HfS$_{2}$, freestanding sheet | PBE | in-plane ⟨Y$_{2D}$⟩ 77.49 N/m